With HSE, we obtain for LaIrIn2 (Cmcm) a DOS near E$_{F}$ (about ±0.4 eV) of 0.402 states/eV per atom.
With GGA-PBEsol, we obtain for AlGaPSb (Pmm2) (remark: doubtful: the gap is so narrow that the bands may be inverted) a CBM effective mass of 0.15 m0.
Calculations on Al$_{3}$InSc$_{2}$As$_{6}$ (Pm) with r²SCAN yield an average volume per atom of 19.8 Å³/atom.
Calculations on InAl$_{5}$P$_{3}$Bi$_{3}$ (P3m1) with GGA-PBEsol yield a shear modulus (VRH average) of 22.03 GPa, a polycrystalline Young's modulus (Hill) of 58.06 GPa, an elastic constant C$_{11}$ of 83.99 GPa, an elastic constant C$_{12}$ of 37.56 GPa, an elastic constant C$_{13}$ of 32.77 GPa and an elastic constant C$_{33}$ of 105.8 GPa.
With GFN1-xTB (tight binding), we obtain for GaP (P6$_{3}$/mmc) a total energy per atom referenced to the zinc-blende (B3) structure of 405.3 meV/atom.
Calculations on AlSiTe$_{3}$ (C2/m) with optB86b-vdW yield an average volume per atom of 29.2 Å³/atom.
Calculations on HgSnS (Pmn21) with HSE yield a calculated energy gap of 0.46 eV.
Calculations on PbZn3S4 (P-43m) with HSE yield a lowest zone-centre optic mode frequency (negative when imaginary) of 59.23 cm⁻¹.
With r²SCAN, we obtain for BaWSe4 (I41/amd) (+2% biaxial strain in the (001) plane) (remark: without LO-TO splitting) an ω$_{max}$(Γ) of 319 cm⁻¹.
Calculations on ScAl2Si (I-4m2) with MACE-MPA-0 (machine-learned potential) (remark: without LO-TO splitting) yield an ω$_{max}$(Γ) of 332 cm⁻¹.
With GGA-PBEsol, we obtain for AgAu$_{6}$ (P4/mmm) an average volume per atom of 18.3 Å³/atom.
With MACE-MPA-0 (machine-learned potential), we obtain for NiAuIrTa (I$\bar{4}$m2) a bulk modulus B of 241 GPa.
Calculations on RuMn$_{5}$ (Cmmm) with r²SCAN (remark: doubtful: it relaxed to a cell whose proportions differ from the given one's by over 8%) yield a lowest zone-centre optic mode frequency (negative when imaginary) of 176.0 cm⁻¹.
With MS0, we obtain for RhZr$_{2}$Mg (P4mm) (6 GPa) a DOS near E$_{F}$ (about ±0.2 eV) of 0.463 states/eV per atom and a Fermi velocity averaged over the Fermi surface of 4.169 10⁵ m/s.
With GGA-PBEsol, we obtain for InCa$_{2}$SbO$_{6}$ (C2/m) ((100) biaxial strain, ε = +1.6%) a mean electronic dielectric constant ε$_{∞}$ of 4.392 and an orientationally averaged refractive index in the long-wavelength limit of 2.096.
Calculations on NaKGe$_{2}$H$_{6}$ (Pm) with GGA-PBEsol yield a S-wave velocity of the polycrystalline material of 1.812 km s⁻¹ and an elastic Debye temperature θ$_{D}$ of 245.5 K.